Simulation summary

- low-density non-crystalline InGaZnO4 (mass density 5.53 g/cm³), Zn atom (bonded to 5 O; to 4 O without the defect; 2.62 Å from the defect) at interstitial H (charge +1; as a hydroxyl; nearest metals Ga at 2.4 Å, Ga at 2.6 Å, Zn at 2.6 Å, Zn at 2.9 Å and Ga at 3.0 Å): DFT-r2SCAN (remark: not checked against measurements; a learned potential made the glass; without the cell's charged background, about 0.2 eV higher per unit of positive charge; with the core hole its sign may differ) initial-state Zn 1s binding energy relative to the average for zinc in the defect-free film -0.21 eV, initial-state Zn 1s core-level binding energy shift relative to the same atom in the defect-free structure 0.33 eV
- hydroxylated α-Al2O3(0001), with 15.3 bridging OH per nm², surface O atom (bonded to 2 Al, and to Mo of the adsorbate; level with the adsorbate-free surface's top heavy atom; one of 3 alike) beside the adsorbed product of the step O-H* + (O)2MoF4* → (O)3MoF3* + HF (earlier: MoF6 binds at O-H and loses F as HF, then the grafted group loses F as HF to another O-H), coverage 0.73 per nm²: r2SCAN on r2SCAN+rVV10 geometries (remark: the product may have lower forms) ground-state QTAIM charge of O -1.24 e, O Bader charge (core-hole state, incl. hole charge) -0.80 e, range of initial-state O 1s core-level shifts among like atoms (max − min) 0.42 eV